Calculated properties

- Pb2Si2CGe3 (Cmm2): SCAN (remark: doubtful: it includes the strain energy of another functional's geometry) heat of formation 0.43 eV per atom
- Cr2InNaO8 (C2/m): r2SCAN electron band mass 2.32 m_e
- CuFe2Nb3 (P4/mmm): r2SCAN total magnetic moment per atom 0.43 μB/atom
- ZrYBa2O6 (C2/m), (010)-plane biaxial strain: +1.5%: PBEsol electronic density of states near the Fermi level (within about 0.2 eV) 1.030 states/eV per atom, total energy per atom referenced to zero strain 4.527 meV per atom, average in-plane stress (σxx + σyy)/2 (tensile > 0) 3.296 GPa
- MoLi2Na2O4 (C2/m): PBEsol heat of formation -1.77 eV per atom
- WTiS2Se2 (P-3m1), (0001)-plane biaxial strain: -0.5%: GFN1-xTB (tight binding) (remark: doubtful: it relaxed to a cell whose proportions differ from the given one's by over 8%) electronic density of states near the Fermi level (within about 0.4 eV) 0.610 states/eV per atom, total energy per atom referenced to zero strain 0.412 meV per atom, average in-plane stress (σxx + σyy)/2 (tensile > 0) -0.886 GPa
- GaBiCa2S5 (Cmc2_1), at 6 GPa: r2SCAN electron band mass 0.31 m_e
- Nb2W2C3 (C2/m): PET-MAD-S 1.6 (machine-learned potential) wavenumber of the lowest-lying optical phonon at the Brillouin zone centre (negative if imaginary) 89.73 cm⁻¹
- InV2 (Cmcm): LDA (remark: without LO-TO splitting) highest phonon wavenumber at q = 0 (without LO–TO splitting) 312 cm⁻¹
- Pb2B2SiO7 (P-42_1m), at the lattice parameters of Ca2B2SiO7: HSE06 computed smallest direct gap 4.649 eV
- PtVS3Se (Pm): vdW-DF-cx total magnetic moment per atom 0.16 μB/atom
- β-tin(II) sulfide (Cmcm): LDA (remark: doubtful: it includes the strain energy of another functional's geometry) heat of formation -0.54 eV per atom [measured: SnS (Pnma): formation enthalpy -100 kJ/mol, or -0.5182 eV/atom (298 K)]
- K4Cd4As2BiSb (I4mm): PBEsol V/N 29.4 Å3/atom
- V3CuO8 (C2/m), (010)-plane biaxial strain: +0.5%: HSE06 (remark: doubtful) computed band gap Eg 2.20 eV
- Ta2WGe2 (P4/mbm), +3% biaxial strain in the (001) plane, other dimensions held: r2SCAN electronic density of states near the Fermi level (within about 0.2 eV) 0.536 states/eV per atom, average in-plane stress (σxx + σyy)/2 (tensile > 0) 13.14 GPa
- Al2NiCo3 (Cm), (100)-plane biaxial strain: +1.6%, cell clamped out of plane: MACE-MPA-0 (machine-learned potential) total energy per atom referenced to zero strain 5.805 meV per atom, average in-plane stress (σxx + σyy)/2 (tensile > 0) 4.779 GPa
- Cd5Be2S6Se (R3m): PBEsol V/N 22.1 Å3/atom
- V5Mo3 (P4/mmm), +2.4% uniaxial strain along [001], other dimensions held: optB86b-vdW electronic density of states near the Fermi level (within about 0.2 eV) 1.095 states/eV per atom
- Sb3As5O14 (P-1): SevenNet-l3i5+D3(BJ) (machine-learned potential) Hill shear modulus 31.08 GPa, aggregate Young's modulus Y (VRH) 69.62 GPa, ν_VRH 0.120, polycrystalline P-wave velocity 3.639 km/s, aggregate shear-wave velocity VS 2.391 km/s, Debye temperature from elastic wave velocities 328.4 K
- Ga2Ba3Ge2 (Immm), (001)-plane biaxial strain: +1.2%: r2SCAN V/N 31.7 Å3/atom
- NbBiSr2O6 (C2/m): SevenNet-0 (machine-learned potential) wavenumber of the lowest-lying optical phonon at the Brillouin zone centre (negative if imaginary) -45.82 cm⁻¹
- AuCuSr4As2 (I4mm): r2SCAN (remark: doubtful) electronic density of states near the Fermi level (within about 0.4 eV) 0.251 states/eV per atom
- strontium peroxide (SrO2) (I4/mmm): HSE06 electron band mass 0.59 m_e
- AlCu4Y5 (P4/mmm), at the lattice parameters of Sc5Cu4Al: PET-OMat-S (machine-learned potential) Hill shear modulus 46.46 GPa, aggregate Young's modulus Y (VRH) 125.8 GPa, single-crystal elastic constant C11 181.6 GPa, single-crystal elastic constant C12 120.4 GPa, single-crystal elastic constant C13 130.0 GPa, single-crystal elastic constant C33 170.4 GPa